Formula & Theory & Remark & E_TS − E_IS, with the reactants adsorbed separately as the initial state [eV] \\
\hline
the reaction MoO2F2* + B* → MoO2F* + BF* on Mo(110) & optB88-vdW//rev-vdW-DF2 & the same calculation in rev-vdW-DF2 missed its lab check; the barrier may be too low, as DFT didn't follow the whole path; a lower minimum lies just before the saddle & 0.44 \\
reaction CH3C* + O* → CH2C* + OH* on the Co(0001) surface & r2SCAN+rVV10//rev-vdW-DF2 & the same calculation in rev-vdW-DF2 missed its lab check & 1.17 \\